formula; symmetry; functional; result
Co2MnO6; C2/m; r2SCAN+U+rVV10; "cobalt 3d occupation number per atom 6.9; occupied Co 3d band center relative to the valence band maximum -3.56 eV; manganese 3d occupation number per atom 4.8; occupied Mn 3d band center relative to the valence band maximum -3.78 eV; oxygen 2p occupation number per atom 4.8; occupied O 2p band center relative to the valence band maximum -2.96 eV"
CoAlF5; Immm; r2SCAN+U; "cobalt 3d occupation number per atom 7.1; occupied Co 3d band center relative to the valence band maximum -2.23 eV; aluminum 3p occupation number per atom 0.5; occupied Al 3p band center relative to the valence band maximum -5.46 eV; fluorine 2p occupation number per atom 5.7; occupied F 2p band center relative to the valence band maximum -3.97 eV"
RbBaFeH6; F-43m; r²SCAN; "hydrogen 1s occupation number per atom 1.4; occupied H 1s band center relative to the valence band maximum -3.04 eV"
Ca2La2N3; C2/m; r²SCAN; "lanthanum 5d occupation number per atom 1.6; occupied La 5d band center relative to the valence band maximum -2.12 eV; lanthanum 4f occupation number per atom 0.2; occupied La 4f band center relative to the valence band maximum -1.66 eV; nitrogen 2p occupation number per atom 4.3; occupied N 2p band center relative to the valence band maximum -1.90 eV"